TiNb3CN3 (space group P3m1) by DFT-r2SCAN → ΔE_f -1.19 eV atom⁻¹